Calculated properties

According to r²SCAN, ruthenium-99 Mössbauer spectra of Sr2LaRuO6 (strontium lanthanum ruthenium oxide) [No. 12] has a δ(Ru) relative to metallic Ru of 0.07 mm/s, a Ru Mössbauer quadrupole coupling constant e²qQ of -0.04 mm/s, an electric field gradient Vzz at Ru of -0.57 ×10²¹ V/m² and a (Vxx − Vyy)/Vzz at the Ru site of 0.71.
According to r²SCAN, ruthenium-99 Mössbauer spectra of MgRu2Si (magnesium ruthenium silicide) [No. 63] has a δ(Ru) relative to metallic Ru of -0.37 mm/s, a Ru Mössbauer quadrupole coupling constant e²qQ of 0.09 mm/s, an electric field gradient Vzz at Ru of 1.19 ×10²¹ V/m² and a (Vxx − Vyy)/Vzz at the Ru site of 0.23.
At the r²SCAN level, the 99Ru Mössbauer spectrum of CrRu4Al3 [I4/mmm] shows a δ(Ru) relative to metallic Ru of -0.28 mm/s, a Ru Mössbauer quadrupole coupling constant e²qQ of 0.24 mm/s, an electric field gradient Vzz at Ru of 3.06 ×10²¹ V/m² and a (Vxx − Vyy)/Vzz at the Ru site of 0.41.
At the r²SCAN level, ruthenium-99 Mössbauer spectra of Sr2RuTaO6 (strontium ruthenium tantalum oxide) [No. 225] shows a δ(Ru) relative to metallic Ru of -0.53 mm/s and a Ru Mössbauer quadrupole coupling constant e²qQ of 0.00 mm/s.
At the r2SCAN+rVV10 level, ruthenium-99 Mössbauer spectra of Y5RuBi2 intermetallic [No. 62] shows a δ(Ru) relative to metallic Ru of 0.33 mm/s, a Ru Mössbauer quadrupole coupling constant e²qQ of 0.38 mm/s, an electric field gradient Vzz at Ru of 4.86 ×10²¹ V/m² and a (Vxx − Vyy)/Vzz at the Ru site of 0.75.
At the r²SCAN level, ruthenium-99 Mössbauer spectra of ordered MgRuSn0.5Ge0.5 [No. 99] shows a δ(Ru) relative to metallic Ru of -0.50 mm/s, a Ru Mössbauer quadrupole coupling constant e²qQ of 0.41 mm/s, an electric field gradient Vzz at Ru of 5.24 ×10²¹ V/m² and a (Vxx − Vyy)/Vzz at the Ru site of 0.00.
According to r²SCAN, ruthenium-99 Mössbauer spectra of ScRuIrGa intermetallic [No. 47] has a δ(Ru) relative to metallic Ru of -0.47 mm/s, a Ru Mössbauer quadrupole coupling constant e²qQ of 0.27 mm/s, an electric field gradient Vzz at Ru of 3.54 ×10²¹ V/m² and a (Vxx − Vyy)/Vzz at the Ru site of 0.86.
At the r²SCAN level, ruthenium-99 Mössbauer spectra of ScRuIn intermetallic [No. 107] shows a δ(Ru) relative to metallic Ru of -0.48 mm/s, a Ru Mössbauer quadrupole coupling constant e²qQ of -0.73 mm/s, an electric field gradient Vzz at Ru of -9.48 ×10²¹ V/m² and a (Vxx − Vyy)/Vzz at the Ru site of 0.00.
At the r²SCAN level, ruthenium-99 Mössbauer spectra of La3RuSn intermetallic [No. 2] shows a δ(Ru) relative to metallic Ru of -0.09 mm/s, a Ru Mössbauer quadrupole coupling constant e²qQ of -1.04 mm/s, an electric field gradient Vzz at Ru of -13.4 ×10²¹ V/m² and a (Vxx − Vyy)/Vzz at the Ru site of 0.83.
According to r²SCAN, ruthenium-99 Mössbauer spectra of TbRuGa3 intermetallic [No. 221] has a δ(Ru) relative to metallic Ru of -0.42 mm/s, a Ru Mössbauer quadrupole coupling constant e²qQ of 0.23 mm/s, an electric field gradient Vzz at Ru of 3.03 ×10²¹ V/m² and a (Vxx − Vyy)/Vzz at the Ru site of 0.00.
According to r²SCAN, ruthenium-99 Mössbauer spectra of Y3Ru2Au intermetallic [No. 123] has a δ(Ru) relative to metallic Ru of -0.15 mm/s, a Ru Mössbauer quadrupole coupling constant e²qQ of 0.23 mm/s, an electric field gradient Vzz at Ru of 2.95 ×10²¹ V/m² and a (Vxx − Vyy)/Vzz at the Ru site of 0.00.
At the r²SCAN level, ruthenium-99 Mössbauer spectra of Hf5RuZn4 intermetallic [No. 123] shows a δ(Ru) relative to metallic Ru of -0.02 mm/s, a Ru Mössbauer quadrupole coupling constant e²qQ of -0.27 mm/s, an electric field gradient Vzz at Ru of -3.43 ×10²¹ V/m² and a (Vxx − Vyy)/Vzz at the Ru site of 0.00.
According to r²SCAN, ruthenium-99 Mössbauer spectra of Y4RuAl intermetallic [No. 15] has a δ(Ru) relative to metallic Ru of 0.19 mm/s, a Ru Mössbauer quadrupole coupling constant e²qQ of -1.08 mm/s, an electric field gradient Vzz at Ru of -13.9 ×10²¹ V/m² and a (Vxx − Vyy)/Vzz at the Ru site of 0.23.
At the r²SCAN level, ruthenium-99 Mössbauer spectra of Ba2RuO3 (barium ruthenium oxide) [No. 71] shows a δ(Ru) relative to metallic Ru of -0.33 mm/s, a Ru Mössbauer quadrupole coupling constant e²qQ of 0.90 mm/s, an electric field gradient Vzz at Ru of 11.7 ×10²¹ V/m² and a (Vxx − Vyy)/Vzz at the Ru site of 0.25.
According to r²SCAN, ruthenium-99 Mössbauer spectra of Ru2MoAl intermetallic [No. 123] has a δ(Ru) relative to metallic Ru of -0.16 mm/s, a Ru Mössbauer quadrupole coupling constant e²qQ of 0.21 mm/s, an electric field gradient Vzz at Ru of 2.73 ×10²¹ V/m² and a (Vxx − Vyy)/Vzz at the Ru site of 0.00.
At the r²SCAN level, ruthenium-99 Mössbauer spectra of YRuRhGa2 intermetallic [No. 119] shows a δ(Ru) relative to metallic Ru of -0.41 mm/s, a Ru Mössbauer quadrupole coupling constant e²qQ of 0.54 mm/s, an electric field gradient Vzz at Ru of 6.99 ×10²¹ V/m² and a (Vxx − Vyy)/Vzz at the Ru site of 0.00.
At the r²SCAN level, the 99Ru Mössbauer spectrum of Sc2TiRu2 [Cmmm] shows a δ(Ru) relative to metallic Ru of 0.06 mm/s, a Ru Mössbauer quadrupole coupling constant e²qQ of 0.29 mm/s, an electric field gradient Vzz at Ru of 3.76 ×10²¹ V/m² and a (Vxx − Vyy)/Vzz at the Ru site of 0.35.
According to r²SCAN, ruthenium-99 Mössbauer spectra of AcRu2B2 (actinium ruthenium boride) [No. 70] has a δ(Ru) relative to metallic Ru of -0.02 mm/s, a Ru Mössbauer quadrupole coupling constant e²qQ of 1.04 mm/s, an electric field gradient Vzz at Ru of 13.4 ×10²¹ V/m² and a (Vxx − Vyy)/Vzz at the Ru site of 0.44.
At the r²SCAN level, ruthenium-99 Mössbauer spectra of YCoRuP2 (yttrium cobalt ruthenium phosphide) [No. 119] shows a δ(Ru) relative to metallic Ru of -0.36 mm/s, a Ru Mössbauer quadrupole coupling constant e²qQ of -0.06 mm/s, an electric field gradient Vzz at Ru of -0.82 ×10²¹ V/m² and a (Vxx − Vyy)/Vzz at the Ru site of 0.00.
At the r²SCAN level, the 99Ru Mössbauer spectrum of TaRuRhZn [F-43m] shows a δ(Ru) relative to metallic Ru of -0.33 mm/s and a Ru Mössbauer quadrupole coupling constant e²qQ of 0.00 mm/s.
According to r²SCAN, ruthenium-99 Mössbauer spectra of Ti2RuPt intermetallic [No. 123] has a δ(Ru) relative to metallic Ru of -0.02 mm/s, a Ru Mössbauer quadrupole coupling constant e²qQ of -0.11 mm/s, an electric field gradient Vzz at Ru of -1.47 ×10²¹ V/m² and a (Vxx − Vyy)/Vzz at the Ru site of 0.00.
According to r²SCAN, ruthenium-99 Mössbauer spectra of Rb3RuOF5 [No. 107] has a δ(Ru) relative to metallic Ru of -0.43 mm/s, a Ru Mössbauer quadrupole coupling constant e²qQ of 0.50 mm/s, an electric field gradient Vzz at Ru of 6.44 ×10²¹ V/m² and a (Vxx − Vyy)/Vzz at the Ru site of 0.00.
According to r²SCAN, ruthenium-99 Mössbauer spectra of SrLaCoRuO6 [No. 7] has a δ(Ru) relative to metallic Ru of -0.01 mm/s, a Ru Mössbauer quadrupole coupling constant e²qQ of 0.12 mm/s, an electric field gradient Vzz at Ru of 1.57 ×10²¹ V/m² and a (Vxx − Vyy)/Vzz at the Ru site of 0.17.
At the r²SCAN level, the 99Ru Mössbauer spectrum of TaRuZn [Cmcm] shows a δ(Ru) relative to metallic Ru of 0.08 mm/s, a Ru Mössbauer quadrupole coupling constant e²qQ of 0.11 mm/s, an electric field gradient Vzz at Ru of 1.41 ×10²¹ V/m² and a (Vxx − Vyy)/Vzz at the Ru site of 0.10.